Calculated properties

At the HSE06-D3(BJ) on r2SCAN+rVV10 geometries level, one Si atom on free-standing monolayer h-BN with a single-ring six-atom nanopore (remark: barely checked against measurements) shows a binding energy E_b at the lowest-energy site (with respect to the isolated atom, positive for binding) of 6.66 eV and an energy of the deepest site relative to adsorption on the pristine sheet of -5.89 eV. According to HSE06, interstitial O in wurtzite AlN (P63mc) (net spin 1 μB at charge +1 and 0 μB at charge 0) (remark: the same atoms are lower as another defect; such energies were too low in their lab check) has a classical (Franck-Condon) emission energy for radiative electron capture at charge +1 of 3.18 eV and an optical ionization energy (vertical) for hole detrapping from charge +1 of 2.42 eV. According to LAK on r2SCAN geometries, a Zn atom (bonded to 4 O; 3.10 Å from the defect) at an O vacancy with one H 2.6 Å away (charge +1; as H on metal; the missing O was bonded to 1 In and 3 Zn; the metals nearest to the vacant site are Zn at 2.4 Å, Zn at 2.6 Å, Zn at 2.7 Å, In at 2.9 Å and Zn at 3.1 Å) in non-crystalline In-Zn oxide of metal composition In:Zn = 1:5 (remark: such values missed their lab check; a learned potential made the glass; includes a lasting rearrangement of the glass; the sign means little, as η is near 1) has a C_Q (e²qQ/h) of ⁶⁷Zn of 28.2 MHz. According to PBEsol ΔSCF on r2SCAN+rVV10 geometries, an O atom (bonded to C; one of 5 alike) of intact adsorbed Mo(CO)6 on bare Cu2O(111) (coverage 0.81 per nm²) (remark: not checked against measurements; another termination may be more stable; the surface is metastable, as it has a lower form; partly dissociated, with a bond stretched by over 18%; includes a rearrangement of the slab; a bond of the surface opens; less sure, as electrons probably drifted into a level that the hole pulls down) has a ΔE_B(O 1s) vs. O bonded to C in gas-phase molybdenum hexacarbonyl of -1.47 eV. According to r2SCAN with HSE06 band edges, Pb_Si in tetragonal ZrSiO4 (I41/amd, no. 141) (remark: a charge may not be stable; such peaks were too low in GaN) has a PL peak position for radiative hole capture by the -1 charge state of 2.74 eV. According to LAK on r2SCAN geometries, an O atom (bonded to 1 In, 1 Ga and 2 Zn; 2.45 Å from the defect) at interstitial H (charge +1; as a hydroxyl; nearest metals In at 2.6 Å, In at 2.6 Å, In at 2.6 Å, Zn at 2.7 Å and Zn at 3.0 Å) in a-InGaZnO4 cooled at a rate of 3 × 10¹² K/s (remark: such values missed their lab check; a learned potential made the glass) has a ¹⁷O C_Q of 4.29 MHz. At the RPBE on rescaled rev-vdW-DF2 geometries level, C(ads) on the Sc-terminated (010) face of ScSi (axis convention c < a < b, Γ_C = 1.7 nm⁻², preferred site) (remark: the same calculation in rev-vdW-DF2 missed its lab check on pure metals) shows an adsorption energy of carbon with respect to gaseous CH4 less 2 H2 (negative values are exothermic) of 2.79 eV. According to optB88-vdW//rev-vdW-DF2, CH4(ads) → CH3(ads) + H(ads) on Si-terminated Mo3Si(110) at a CH3 precoverage of 7.4 nm⁻² (simulation cell of 1.35 nm² in the surface plane) (remark: the same calculation in rev-vdW-DF2 missed its lab check on clean surfaces' barriers; the layer has a lower arrangement that the search missed; the barrier may be too high, as the path starts above the reactants' lowest state; the layer rearranges into a higher form than its reference, and a lower one may exist) has an activation energy (E_a) relative to the adsorbed reactant state of 1.37 eV, an apparent activation energy relative to the gas-phase reactant of 1.20 eV and a coverage-induced shift of the transition-state energy from its clean-surface value, both relative to the gas phase of 0.27 eV. According to r2SCAN, an O atom (bonded to 3 Ga; 2.77 Å from the defect) at an O vacancy holding one H (charge -1; as H on metal; the missing O was bonded to 3 Ga and 1 Zn; nearest metals Ga at 1.6 Å, Ga at 1.7 Å, Ga at 2.3 Å, Zn at 2.6 Å and Ga at 3.4 Å) in non-crystalline Ga-Zn oxide of metal composition Ga:Zn = 5:1 (remark: such values missed their lab check; a learned potential made the glass; metals trap two of the electrons) has a ¹⁷O C_Q of 6.10 MHz and an electric field gradient asymmetry parameter of 0.40. At the rev-vdW-DF2 level, CH3 adsorbed on the Al-terminated Al3Ti(110) surface pre-covered by 12.1 C nm⁻² (simulation cell of 1.4 nm² in the surface plane) (remark: the surface itself rearranges; the layer rearranges into a lower form than its reference; the search may have missed a lower arrangement of the layer; may include a further rebuilding of the surface) shows a nearest-neighbour C_ads–Al_surf distance of 2.06 Å and a maximum C-H bond length within the adsorbate of 1.11 Å. According to harmonic transition-state theory on RPBE//rev-vdW-DF2, the reaction Sc(Me-amd)Cp2* → Sc(Me-amd)(Cp)* + (Cp)* on Al/Sc-terminated Al3Sc(111) (Me-amd: N,N'-dimethylacetamidinate) (remark: no saddle, as the path falls straight to the products) has a base-10 logarithm of the per-site reverse rate constant in s⁻¹ at 300 °C and unit coverages of -3.9 and a reactive sticking coefficient at 300 °C (log10) of -20.4. At the optB88-vdW on rev-vdW-DF2 geometries level, an ordered monolayer of the phosphonic acid C6H2F5O3P (R-PO(OH)2 → RPO3H* + H*, R = pentafluorophenyl, H* on a surface anion) on bare wurtzite ZnO(10-10) (3.98 molecules per nm², 2 per cell) (remark: not checked against measurements; protons moved, so the layer isn't quite the equation's product) shows an average reaction energy per adsorbate (uncoated surface and gas as reference, negative = favourable) of -3.59 eV. According to PBEsol, La-V co-doped Pbcn HfO2 (3.12 cat.% La, 3.12 cat.% V) (relaxed lattice parameters and positions (zero stress), one Hf30LaVO64 SQS, no configurational averaging) (remark: not checked against measurements) has a relative energy (polar Pca2_1 phase = 0) of 42.6 meV per formula unit. At the harmonic transition-state theory on optB88-vdW//rev-vdW-DF2 level, the reaction Al(CH3CH(CH2)CH3)(Me-amd)* → Al(CH3CH(CH2)CH3)* + Me-amd* on Al-terminated Ni2Al3(10-11) (Me-amd: N,N'-dimethylacetamidinate) (remark: the same calculation in rev-vdW-DF2 missed its lab check on barriers; DFT didn't follow the whole path) shows a log10(k_f/s⁻¹) at 200 °C of 4.3, a log10(k_f/s⁻¹) at 300 °C of 6.0, a log10(k_f/s⁻¹) at 400 °C of 7.2 and a base-10 logarithm of the per-site reverse rate constant in s⁻¹ at 300 °C and unit coverages of 5.3. According to PBEsol ΔSCF on r2SCAN+rVV10 geometries, a surface Mg atom (bonded to 5 O, and to N of the adsorbate; 0.1 Å above the adsorbate-free surface's top heavy atom; Mg-O 2.03 to 2.31 Å, Mg-adsorbate N 2.45 Å) beside intact adsorbed W(NtBu)2(NMe2)2 on clean (100) surface of MgO (adsorbed at an areal density of 0.57/nm²) (remark: its lab check passed, but had no case like this; its calibration, in a metal, may not carry over) has a Mg 2p3/2 binding energy (referenced to the vacuum level of the adsorbate-free surface, calibrated to one measured line) of 53.62 eV. At the harmonic transition-state theory on optB88-vdW//rev-vdW-DF2 level, the reaction SiH3CH3* → SiH2CH3* + H* on Si-terminated NbSi2(10-12) precovered with 3.9 N(CH3)2 per nm² (1.53 nm² cell) (remark: the same calculation in rev-vdW-DF2 missed its lab check on clean surfaces' barriers; an adsorbed state may be short-lived; the layer rearranges into a higher form than its reference, and a lower one may exist) shows a log10(k_f/s⁻¹) at 200 °C of 6.7, a log10(k_f/s⁻¹) at 300 °C of 7.4 and a log10(k_f/s⁻¹) at 400 °C of 7.9. According to PBEsol, polar orthorhombic HfO2 (space group 29) with cation-site Ba at 6.25% and compensating O vacancies on 3.12% of the O sublattice ((001) growth plane, -2% biaxial strain, disorder represented by a single quasi-random Hf30Ba2O62 supercell) (remark: not checked against measurements) has a lattice parameter a of 5.168 Å, a lattice constant b of 4.916 Å and a c-axis lattice constant of 5.171 Å. According to r2SCAN-D4/SMD//B3LYP-D4, the cleavage of the Si–O bond by aqueous H2PO4⁻ in the Si(OSiH3)(OH)F-OSiH3 cluster model of SiO2 (with 3 extra explicit water molecules and 1 M etchant, via an associative route) (remark: this method missed its lab check) has a Gibbs free energy of association of the separated reactants into the reactant complex at 25 °C of -6.0 kJ mol⁻¹, a Gibbs free energy of the first transition state (Si-O bond formation) relative to the separated reactants at 25 °C of 16.5 kJ mol⁻¹, a Gibbs free energy of the intermediate (adduct) relative to the separated reactants at 25 °C of 9.9 kJ mol⁻¹, a Gibbs energy of the Si–O cleavage/H-transfer transition state TS2 at 25 °C relative to the reactants at infinite separation of 29.7 kJ mol⁻¹ and a G_rel of the product complex (25 °C, reference: infinitely separated reactants) of 11.0 kJ mol⁻¹. According to harmonic transition-state theory on rev-vdW-DF2, the reaction PtF6* → PtF5* + F* on Si-terminated PtSi(011) (axes b < a < c) precovered with 2.5 H per nm² (simulation cell of 1.58 nm² in the surface plane) (remark: this method missed its lab check on clean surfaces' barriers; it may split as it lands; may be too fast, as any rise to the separated fragments isn't counted; further bonds break past the saddle) has a log10(k_f/s⁻¹) at 200 °C of 12.4, a log10(k_f/s⁻¹) at 300 °C of 12.5 and a log10(k_f/s⁻¹) at 400 °C of 12.6. At the level of a mean-field microkinetic model on rev-vdW-DF2 (worse than guessing on published processes), thermal ALD of MoSi2 on Mo/Si-terminated tetragonal MoSi2(110) from MoBr4, then Si3H8 (doses: 10 Pa for 2 s then 100 Pa for 10 s, with 5 s purges) (remark: this model missed its lab check; growth from the precursor alone may be false; a dose's limit may be the assumed depth at some temperatures) shows a lower bound of the atomic layer deposition temperature window, scanned over 50–400 °C of 325 °C. At the rev-vdW-DF2 level, an ordered monolayer of the thiol C6H6S (R-SH → RS* + ½ H2, R = phenyl) on Cu(110) (clean surface) (3.19 molecules/nm², 2 per cell) (remark: not checked against measurements) shows a substrate workfunction (WF) before SAM deposition of 4.72 eV. According to PBEsol, HfO2 + 6.25 at.% Ba + 12.5 at.% Nb (cation basis), orthorhombic Pbca, antipolar (relaxed lattice parameters and positions (zero stress), one Hf26Nb4Ba2O64 SQS, no configurational averaging) (remark: not checked against measurements) has a pseudocubic short-axis length of 5.024 Å, a middle pseudocubic lattice parameter of 5.082 Å and a largest pseudocubic lattice parameter of 5.251 Å. At the TASK on r2SCAN geometries level, lead-doped 4H-SiC (P6_3mc) with [Pb_Si] = 7.6×10²⁰ cm⁻³ (1.56% of that sublattice) (periodically repeated neutral dopants, h site coordinated by 4 C, r2SCAN lattice constants of the pristine host, site symmetry 3m, no SOC) (remark: not checked against measurements; another form is close in energy, and other methods may prefer it) shows a doping-induced valence band edge shift (aligned at the host cores) of 0.031 eV, a spectral weight P_Km(k) of the valence band edge state of 90 %, a proportion of the VBM wavefunction residing on Pb of 2.6 %, a shift of the conduction band minimum on doping, referenced to the host atomic cores of 0.019 eV, a band-unfolding weight of the CBM state of 94 % and a lead character of the conduction band edge of 1.2 %. At the r2SCAN+rVV10 level, the band of the symmetric Hf-O stretch of OH bonded to two Hf (2 modes per cell) at the reacting site before the step O-H* + O-Hf(OH)3* → (O)2Hf(OH)2* + H2O (earlier: HfCl4 binds at O-H and loses Cl as HCl, then H2O replaces the grafted group's Cl with OH, releasing HCl (three times)) on HfO2(-111) (monoclinic, hydroxylated, terminal OH 2.3/nm², bridging OH 2.3/nm²) (lateral cell size 1.3 nm²) shows a mean internuclear distance r of the bonds taking part in the stretch of 2.115 Å and a bond-projected interatomic force constant in Cartesian coordinates of 7.2 eV/Å². At the r2SCAN level, an O atom (bonded to 1 Ga and 3 Zn; 3.86 Å from the defect) at an O vacancy holding one H (charge +1; as H on metal; the missing O was bonded to 1 Ga and 2 Zn; nearest metals Zn at 1.7 Å, Zn at 1.9 Å, Ga at 2.4 Å, Zn at 2.8 Å and Zn at 2.8 Å) in non-crystalline Ga-Zn oxide of metal composition Ga:Zn = 1:5 (remark: not checked against measurements; a learned potential made the glass; without the cell's charged background, about 0.2 eV higher per unit of positive charge; with the core hole its sign may differ) shows an O 1s binding energy shift without final-state effects, relative to the O average in the defect-free film of -0.46 eV and an initial-state O 1s core-level binding energy shift relative to the same atom in the defect-free structure of -0.01 eV. At the rev-vdW-DF2 level, an ordered monolayer of the phosphonic acid C12H27O3P (R-PO(OH)2 → RPO3* + H2, R = dodecyl) on Al(111) (clean surface) (4.15 molecules/nm², 2 per cell) (remark: not checked against measurements) shows a substrate workfunction (WF) before SAM deposition of 4.23 eV. According to DD-PBE0 on HSE06 geometries, the (Pt_Si + In_Si) complex in diamond cubic Si (charge state 0, total spin 1/2, point group approx. Cs) has a total indium spin population of 0.01 electrons, a total platinum spin population of 0.17 electrons and a total silicon spin population of 0.81 electrons. According to r2SCAN-D4//ωB97X-D3(BJ), the gas-phase dissociative electron attachment e⁻ + SbCl2(NiPr2) → SbCl(NiPr2)⁻ + Cl (remark: not checked against measurements) has an E_th (thermochemical, 0 K) of 2.04 eV. At the rev-vdW-DF2//r2SCAN+rVV10 level, iPrOH adsorbed on bare rutile TiO2(110) (coverage 0.87 × 10¹⁴ cm⁻², molecular state) (remark: depends on the slab's thickness) shows an adsorption energy, defined as E(adsorbate/surface) − E(surface) − E(free adsorbate) of -1.31 eV. According to HSE06 on r2SCAN geometries, a Zn atom (bonded to 4 O; 3.77 Å from the defect) at interstitial H (charge +1; as a hydroxyl; nearest metals Zn at 2.3 Å, Zn at 2.4 Å, In at 2.5 Å, Zn at 2.5 Å and Zn at 2.6 Å) in non-crystalline In-Zn oxide of metal composition In:Zn = 1:2 (remark: such values missed their lab check; a learned potential made the glass) has a C_Q (e²qQ/h) of ⁶⁷Zn of 31.9 MHz. At the r2SCAN with semicore states level, an O atom (bonded to 2 Ga and 1 Zn at 1.87 to 2.11 Å) in non-crystalline Ga-Zn oxide of metal composition Ga:Zn = 1:2 (pristine structure from quench run 4) (remark: such values missed their lab check; a learned potential made the glass) shows a ¹⁷O C_Q of 4.91 MHz. At the HSE06 on r2SCAN geometries level, an O atom (bonded to 2 In, 1 Ga and 1 Zn; 2.77 Å from the defect) at an O vacancy with one H 4.0 Å away (charge -1; as H on metal; the missing O was bonded to 2 In and 2 Zn; the metals nearest to the vacant site are In at 1.3 Å, In at 1.7 Å, In at 2.8 Å, Zn at 3.8 Å and Ga at 3.8 Å) in amorphous In-Ga-Zn oxide (In:Ga:Zn = 3:1:2) (remark: such values missed their lab check; a learned potential made the glass; metals trap two of the electrons, and in HSE06 such forms are almost never as stable as charge +1) shows a ¹⁷O C_Q of 1.42 MHz.